First-principles data

- Fe_Mo in free-standing monolayer 2H-MoTe₂: HSE (remark: the spin is unsure; may be a broken-symmetry spin state; such sites, shapes and spins missed their lab check) net spin polarization N_↑ − N_↓ in the 0 charge state 2 μB, net spin polarization N_↑ − N_↓ in the -2 charge state 2 μB
- Si vacancy near the interface of SiO2 on Si(001) under 1.5% biaxial tension, 2.1 Å into the Si from interface 1, at a site bonded to 4 Si: HSE (remark: one site in one model; the defect moves or rebonds away from this site) net spin polarization N↑ − N↓ in charge state -2 0.00 μB, shortest Si–Si internuclear distance across the vacancy with defect charge q = -2 2.43 angstrom
- defect complex of N_O and H near the interface of amorphous Al₂O₃ on amorphous InGaZnO₄, 2.5 Å into the amorphous InGaZnO4 from interface 1: HSE (remark: one site in one model; the passivant doesn't stay bonded at the defect) net spin polarization N↑ − N↓ in charge state +4 2 μB, largest atomic Hirshfeld spin population, on N, charge state +4 1.19 μB
- near-interface V_O at the 4H-SiC(112̄0)/SiO₂ interface, 3.9 Å into the amorphous SiO2 from interface 1, at a site bonded to 2 Si: HSE (remark: one site in one model) net spin polarization N↑ − N↓ in charge state 0 0.00 μB, shortest Si–Si internuclear distance across the vacancy with defect charge q = 0 2.49 angstrom
- Ni adatom on free-standing monolayer h-BN: HSE (remark: such sites, shapes and spins missed their lab check) net spin polarization N_↑ − N_↓ in the -1 charge state 1 μB, nearest-neighbour Ni–B distance in charge state -1 2.15 angstrom, q_Bader(Ni), charge state -1 -0.45 e
- H interstitial near the Si₃N₄–Si(001) interface, 4.3 Å into the amorphous Si3N4 from interface 2, bonded to 1 N at charge +1, bonded to 1 Si at charge -1: HSE (remark: one site in one model) net spin polarization N↑ − N↓ in charge state +1 0.00 μB, H–N bond length, the shortest bond of the H atom, in charge state +1 1.013 angstrom, IAO partial charge on H (charge state +1) 0.31 e
- near-interface oxygen vacancy in a-HfO₂/a-In₃GaZn₂O₈, 0.1 Å into the amorphous HfO2 from interface 1, at a site bonded to 2 Hf + 1 Zn: HSE (remark: one site in one model) net spin polarization N↑ − N↓ in charge state +2 0.00 μB, shortest Hf–Hf internuclear distance across the vacancy with defect charge q = +2 3.54 angstrom
- interstitial H near the interface of SiO₂ with GaN of either polarity, 3.9 Å into the amorphous SiO2 from interface 2, the N face, (000-1), of GaN against SiO2, bonded to 1 O at charge +1, bonded to 1 Ga at charge -1: HSE (remark: one site in one model) net spin polarization N↑ − N↓ in charge state 0 1 μB, IAO partial charge on H (charge state 0) 0.05 e, largest atomic Hirshfeld spin population, on H, charge state 0 0.82 μB
- vacant O site near the interface of orthorhombic-phase Hf₀.₅Zr₀.₅O₂(100) on amorphous SiO₂, 3.0 Å into the orthorhombic Hf0.5Zr0.5O2 from interface 1, at a site bonded to 2 Hf + 2 Zr: HSE (remark: one site in one model) net spin polarization N↑ − N↓ in charge state -2 0.00 μB, shortest Zr–Zr internuclear distance across the vacancy with defect charge q = -2 3.32 angstrom
- one Cl atom on free-standing graphene with a single C vacancy, where it lands: HSE06-D3(BJ) on r2SCAN+rVV10 geometries net magnetic moment 1 μB
- Ni on W's site in free-standing monolayer 2H-WSe2: HSE (remark: the spin is unsure; may be a broken-symmetry spin state; such sites, shapes and spins missed their lab check) net spin polarization N_↑ − N_↓ in the 0 charge state 0.0 μB
- O vacancy near the interface of HfO₂/SiO₂ on Si(001), 2.6 Å into the amorphous SiO2 from interface 3, the second interface of SiO2 with HfO2, at a site bonded to 1 Hf + 1 Si: HSE (remark: one site in one model) net spin polarization N↑ − N↓ in charge state 0 0.00 μB, min. Si-Hf distance across vacancy (charge state 0) 3.08 angstrom